First-principles data

regular Hf–O bond near the interface between amorphous SiO2 and amorphous HfO2 on top of it, 2.1 Å into the amorphous HfO2 from interface 1, total charge 0, reaction: among the atoms of Hf-O + H2O, a step that breaks Hf-O, Hf-O, Hf-O and O-H and forms Hf-O, Hf-O, Hf-O, Hf-O, Hf-O and O-H
functional: r²SCAN+rVV10 + transition-state theory with a kT/h prefactor
remark: one path at one site in one model; a more direct path may be much lower; not checked against measurements
common logarithm of the forward rate coefficient in s⁻¹, with zero-point correction, at 125 °C: -14.1
common logarithm of the forward rate coefficient in s⁻¹, with zero-point correction, at 400 °C: -2.8
decadic logarithm of the ZPVE-corrected rate constant of the reverse reaction in s⁻¹ at 125 °C: 4.0
decadic logarithm of the ZPVE-corrected rate constant of the reverse reaction in s⁻¹ at 400 °C: 7.9

normal Si-Si bond near the interface between SiO2 and Si0.5Ge0.5(001) strained to the Si lattice constant, 1.6 Å into the Si0.5Ge0.5 from interface 1, total charge +1, reaction: Si-H-Si → Si-Si + H on a nearby anion
functional: HISS + transition-state theory with a kT/h prefactor
remark: one path at one site in one model; not checked against measurements
common logarithm of the forward rate coefficient in s⁻¹, with zero-point correction, at 125 °C: -8.4
common logarithm of the forward rate coefficient in s⁻¹, with zero-point correction, at 400 °C: 0.5

a Si dangling bond (backed by three O) near the interface of SiO2 on Si(001) (model 2), 2.6 Å into the amorphous SiO2 from interface 1, total charge 0, reaction: Si-H + HCl → Si-Cl + H2
functional: RPBE + transition-state theory with a kT/h prefactor
remark: one path at one site in one model; not checked against measurements
common logarithm of the forward rate coefficient in s⁻¹, with zero-point correction, at 125 °C: -13.1
common logarithm of the forward rate coefficient in s⁻¹, with zero-point correction, at 400 °C: -2.3
decadic logarithm of the ZPVE-corrected rate constant of the reverse reaction in s⁻¹ at 125 °C: -15.9
decadic logarithm of the ZPVE-corrected rate constant of the reverse reaction in s⁻¹ at 400 °C: -3.9

V_O near the a-Al2O3/a-InGaZnO4 interface, 2.0 Å into the amorphous Al2O3 from interface 2, total charge +2, reaction: H in the O vacancy + H on a nearby anion → the vacancy + H2
functional: HSE06 + transition-state theory with a kT/h prefactor
remark: one path at one site in one model; may include a change elsewhere in the stack; the reactants have a lower arrangement; not checked against measurements
common logarithm of the forward rate coefficient in s⁻¹, with zero-point correction, at 125 °C: 10.0
common logarithm of the forward rate coefficient in s⁻¹, with zero-point correction, at 400 °C: 11.4